Computed values

With r2SCAN, we obtain for the (101) surface of V5GaGe2 (space group I4/mcm) (8.5 Å film) a work function φ of 4.40 eV.

Calculations on cubic LaYInGa(110) (space group F-43m) (film 10.5 angstroms in thickness) with HSE06 yield a computed band-gap energy of 0.00 eV.

With r2SCAN, we obtain for hexagonal BiSF(11-20) (space group P6_3mc) (film 8.1 angstroms in thickness) an electron affinity χ of 3.51 eV.

With r2SCAN, we obtain for tin incorporated on the gold sublattice in tetragonal CuAuO2 (space group I4_122) (1 in every 8 substituted) a near-Fermi-level density of states (DOS, window half-width ≈ 0.4 eV) of 0.467 states/eV per atom.

With PBEsol, we obtain for monoclinic Fe7Ni3 (space group C2/m) a bulk modulus B of 131 GPa.

With PBEsol, we obtain for germanium incorporated on the aluminum sublattice in C15 ScAl2 (space group Fd-3m) (1 in every 16 substituted) a near-Fermi-level density of states (DOS, window half-width ≈ 0.4 eV) of 0.512 states/eV per atom.

Calculations on a neutral Sn-on-Cd antisite in CdSnBi2 (space group I-42d) (32-atom cell, from the pure elements) with HSE06 (remark: doubtful: it includes the strain energy of another functional's geometry) yield a defect formation energy of 0.72 eV.

Calculations on a neutral Tl vacancy (6-fold site) in CaTl2HgF6 (space group P1) (30-atom cell) with vdW-DF2 yield a net magnetic moment of the simulation cell (spin only) of 1.002 Bohr magnetons and a largest on-site spin moment of 0.402 Bohr magnetons.